Simulation summary

Sr$_{3}$AsCl$_{3}$ (Pm$\bar{3}$m), cell parameters taken from Sr$_{3}$PCl$_{3}$
functional: PBEsol
mean electron effective mass: 0.39 electron masses

ordered Zr$_{0.5}$Ti$_{0.5}$O$_{2}$ (Cmmm)
functional: rigid-ion Morse (force field)
volume: 11.6 Å³ per atom

ordered Mg$_{0.5}$Hg$_{0.5}$Se (R3m)
functional: PET-OMAD-S (machine-learned potential)
lowest optical phonon at the zone centre (negative if imaginary): 27.80 cm⁻¹

ordered In$_{0.5}$Ga$_{0.5}$S$_{0.25}$Se$_{0.75}$ (P3m1), +1% strain applied along the [1$\bar{1}$00] axis
functional: PBE+D3(BJ)
mean transverse strain: -0.261 %